{"compound": "Ba5MgGa2", "space_group": "I4/mcm", "method": "r2SCAN", "barium 5d density of states at the Fermi energy per eV per barium atom": 0.68, "gallium 4s density of states at the Fermi energy per eV per gallium atom": 0.014, "gallium 4p density of states at the Fermi energy per eV per gallium atom": 0.71}
{"compound": "Ag2UO2(PO4)2", "space_group": "C2/m", "method": "r2SCAN", "nearest-neighbour bond length d(P–O) [angstrom]": 1.52, "nearest-neighbour bond length d(U–O) [angstrom]": 1.79, "nearest-neighbour bond length d(Ag–O) [angstrom]": 2.13}
{"compound": "RhO(PO4)", "space_group": "C2/c", "method": "HSE06", "size of the largest magnetic moment inside any rhodium atomic sphere [μB]": 0.72, "size of the largest magnetic moment inside any oxygen atomic sphere [μB]": 0.66}
{"compound": "BaTaVO6", "space_group": "P3", "method": "r2SCAN", "C15 [GPa]": 19.2}
{"compound": "lanthanum beryllate (La2Be2O5)", "space_group": "C2/c", "method": "r2SCAN shifted to the HSE06 gap", "589 nm refractive index along an indicatrix axis inclined at 34° to a": 1.98, "refractive index nb at 589 nm": 2.01, "refractive index (589 nm, 32° from c)": 2.04}
{"compound": "Sc6RuZn5", "space_group": "Cmmm", "method": "r2SCAN", "mean Bader basin volume V_Bader of Sc [Å3]": 11.8, "mean Bader basin volume V_Bader of Ru [Å3]": 28.4, "mean Bader basin volume V_Bader of Zn [Å3]": 23.5}
{"compound": "Ag4Au5Ge", "space_group": "P4/mmm", "method": "r2SCAN", "mean atomic volume [Å³/atom]": 17.5}
{"compound": "Ta3W4Cr", "space_group": "P4/mmm", "method": "r2SCAN", "C11 [GPa]": 421, "C12 [GPa]": 193, "C13 [GPa]": 184, "C33 [GPa]": 432, "C44 [GPa]": 89.6, "C66 [GPa]": 82.4}
{"compound": "Rb2U3O8(IO3)4", "space_group": "P-1", "method": "r2SCAN", "per-atom electron population of the occupied Rb(4p) states": 6.0, "barycentre of the filled part of the Rb 4p band referenced to the valence band edge Ev [eV]": -8.28, "per-atom electron population of the occupied U(6d) states": 1.7, "barycentre of the filled part of the U 6d band referenced to the valence band edge Ev [eV]": -3.29, "per-atom electron population of the occupied U(5f) states": 2.6, "barycentre of the filled part of the U 5f band referenced to the valence band edge Ev [eV]": -1.81}
{"compound": "Cs6Bi4O9", "space_group": "P-1", "method": "HSE06", "theoretical band gap Eg [eV]": 3.49}
{"compound": "Sr3Y2O6", "space_group": "I4/mmm", "method": "r2SCAN", "density [g/cm3]": 4.74}
{"compound": "Sc6Ge2BiSe3", "space_group": "C2/m", "method": "r2SCAN", "average Sc Bader charge [e]": 1.61, "average Ge Bader charge [e]": -1.93, "average Bi Bader charge [e]": -1.49, "average Se Bader charge [e]": -1.45}
{"compound": "Y2NiPd", "space_group": "Pmn21", "method": "r2SCAN", "average Y Bader charge [e]": 1.57, "average Ni Bader charge [e]": -1.40, "average Pd Bader charge [e]": -1.74}
{"compound": "SrAg2PbBr6", "space_group": "R-3", "method": "r2SCAN+rVV10 shifted to the HSE06 gap", "static refractive index n(0)": 2.02, "ion-clamped dielectric constant": 4.07, "RI at 589 nm": 2.09, "birefringence in the long-wavelength limit": 0.035, "refractive-index anisotropy at 589 nm": 0.040, "constringence": 19}
{"compound": "Ag2ZrI8", "space_group": "C2/m", "method": "r2SCAN+rVV10", "principal component of the electric field gradient at the silver site [×10²¹ V/m²]": 11.5, "asymmetry parameter η of the Ag EFG tensor": 0.13, "principal component of the electric field gradient at the zirconium site [×10²¹ V/m²]": -3.87, "asymmetry parameter η of the Zr EFG tensor": 0.57, "absolute value of the nuclear quadrupole coupling constant of zirconium [MHz]": 16.5, "highest nuclear quadrupole resonance frequency of zirconium [MHz]": 4.67}
{"compound": "Y2Ir4Ge3Si", "space_group": "P-4m2", "method": "r2SCAN", "yttrium 4d density of states at the Fermi energy per eV per yttrium atom": 0.67, "iridium 5d density of states at the Fermi energy per eV per iridium atom": 0.40, "germanium 4s density of states at the Fermi energy per eV per germanium atom": 0.035, "germanium 4p density of states at the Fermi energy per eV per germanium atom": 0.29, "silicon 3p density of states at the Fermi energy per eV per silicon atom": 0.42}
{"compound": "Au2ZnGa2", "space_group": "P63/mmc", "method": "r2SCAN", "density of states at the Fermi energy [per eV per atom]": 0.32}
{"compound": "Mg4PdAg", "space_group": "F-43m", "method": "r2SCAN", "unscreened intraband plasma energy [eV]": 4.85, "lowest plasmon energy ħω_pl [eV]": 8.92, "negative of the ratio of the real to the imaginary part of the permittivity at 633 nm": 1.2, "total solar absorptance of an opaque surface [%]": 22, "fraction of daylight transmitted by a 10-nm-thick film [%]": 25, "average interband contribution to Im(ε) in the 800–2500 nm range": 42}
{"compound": "LaRh3P2", "space_group": "C2/m", "method": "r2SCAN", "lanthanum 5d density of states at the Fermi energy per eV per lanthanum atom": 0.22, "lanthanum 4f density of states at the Fermi energy per eV per lanthanum atom": 0.047, "rhodium 4d density of states at the Fermi energy per eV per rhodium atom": 0.41, "phosphorus 3p density of states at the Fermi energy per eV per phosphorus atom": 0.17}
{"compound": "K3Ca2SbO6", "space_group": "C2/m", "system": "121Sb Mössbauer effect", "method": "r2SCAN", "Sb isomer shift relative to InSb [mm/s]": 7.42, "nuclear quadrupole coupling constant of antimony [mm/s]": -0.85, "principal component of the electric field gradient at the antimony site [×10²¹ V/m²]": 1.93, "asymmetry parameter η of the Sb EFG tensor": 0.10}
{"compound": "YZrCu2Ga2", "space_group": "P-6m2", "method": "r2SCAN", "enthalpy of formation [eV/atom]": -0.55}
{"compound": "Sr2Cu2SbP", "space_group": "P-6m2", "method": "r2SCAN", "resistivity × MFP, worst axis [×10⁻¹⁶ Ω m²]": 711}
{"compound": "MgCdTeSe", "space_group": "R3m", "method": "r2SCAN+rVV10", "electron effective mass [m_e]": 0.17}
{"compound": "Mo3Ir5", "space_group": "Amm2", "method": "r2SCAN", "mean Bader basin volume V_Bader of Mo [Å3]": 12.2, "mean Bader basin volume V_Bader of Ir [Å3]": 15.9}
{"compound": "AuZnIn2", "space_group": "Amm2", "method": "r2SCAN", "density of states at the Fermi energy [per eV per atom]": 0.30}
{"compound": "CaLaIr4Ga4", "space_group": "P4/mmm", "method": "r2SCAN", "mean Bader basin volume V_Bader of Ca [Å3]": 13.5, "mean Bader basin volume V_Bader of La [Å3]": 20.6, "mean Bader basin volume V_Bader of Ir [Å3]": 22.7, "mean Bader basin volume V_Bader of Ga [Å3]": 15.0}
{"compound": "SrSnSe2F", "space_group": "P4/nmm", "method": "r2SCAN", "strontium 4d density of states at the Fermi energy per eV per strontium atom": 0.011, "tin 5s density of states at the Fermi energy per eV per tin atom": 0.17, "tin 5p density of states at the Fermi energy per eV per tin atom": 0.13, "selenium 4p density of states at the Fermi energy per eV per selenium atom": 0.18, "fluorine 2p density of states at the Fermi energy per eV per fluorine atom": 0.002}
{"compound": "La4GeS3", "space_group": "I4/mmm", "method": "r2SCAN+rVV10", "average interband contribution to Im(ε) in the 800–2500 nm range": 7.1}
{"compound": "Sc2Co3Al", "space_group": "R-3m", "method": "r2SCAN", "intraband plasma frequency [eV]": 2.68, "square root of the mean-square Fermi velocity [×10⁵ m/s]": 2.66, "ρλ [×10⁻¹⁶ Ω m²]": 19.2, "smallest principal plasma frequency [eV]": 2.31, "maximum Drude plasma frequency [eV]": 3.31, "ρλ product along the best axis [×10⁻¹⁶ Ω m²]": 13.4}
{"compound": "melilite-type Pr2Be2GeO7", "method": "r2SCAN", "mean Bader basin volume V_Bader of Pr [Å3]": 16.8, "mean Bader basin volume V_Bader of Be [Å3]": 1.4, "mean Bader basin volume V_Bader of Ge [Å3]": 7.4, "mean Bader basin volume V_Bader of O [Å3]": 14.2}
{"compound": "C22H16O2", "space_group": "P1", "method": "r2SCAN+rVV10", "nearest-neighbour bond length d(C–H) [angstrom]": 1.08, "nearest-neighbour bond length d(C–O) [angstrom]": 1.22, "smallest carbon–carbon separation d_min [angstrom]": 1.36}
{"compound": "Y4GaSe3", "space_group": "Cmmm", "method": "r2SCAN", "resistivity × MFP, worst axis [×10⁻¹⁶ Ω m²]": 24.7}